DFT results

transition-state theory on r²SCAN+rVV10 (no better than guessing on published processes) gives the initial uptake of (2,4-dimethylpentadienyl)(ethylcyclopentadienyl)ruthenium with no inhibitor on bare Cu(111) vs. methylated amorphous SiO2 standing in for SiOCH, σ(Si-CH3) = 2.8 nm⁻², σ(OH) = 1.4 nm⁻² (P_prec = 10 Pa) (remark: this method missed its lab check on sticking probabilities; first steps on ideal surfaces, not a film's selectivity; one patch of a glass that a learned potential made; the slab may have a lower form; this approach missed its lab check on selectivity; uptake on Cu(111) may be too high; uptake on SiOCH may be too low) a lg of the substrate-to-substrate uptake rate ratio, Cu(111) divided by SiOCH, T = 250 °C of 7.9 and a lg of the substrate-to-substrate uptake rate ratio, Cu(111) divided by SiOCH, T = 350 °C of 6.2.